Simulation summary

La2Cu2O5 in Pbam, Cu 2p core level, reference: copper, in space group 225
functional: DFT (r2SCAN)
remark: Divalent Cu's line probably comes out about 2 eV too low, so even the shift's sign may be wrong
binding energy below the valence band edge: 931.50 eV
chemical shift of the core level: -1.20 eV
final-state contribution to the CLS: -0.98 eV

CaCu2O3 in Pmmn, Cu 2p core level, reference: copper, in space group 225
functional: DFT (r2SCAN)
remark: Divalent Cu's line probably comes out about 2 eV too low, so even the shift's sign may be wrong
binding energy below the valence band edge: 931.51 eV
chemical shift of the core level: -1.19 eV
final-state contribution to the CLS: -0.95 eV

BaCuP2O7 in P-1, Cu 2p core level, reference: copper, in space group 225
functional: DFT (r2SCAN)
remark: Divalent Cu's line probably comes out about 2 eV too low, so even the shift's sign may be wrong
binding energy below the valence band edge: 930.58 eV
chemical shift of the core level: -2.12 eV
initial-state core-level shift: -1.02 eV
final-state contribution to the CLS: -1.10 eV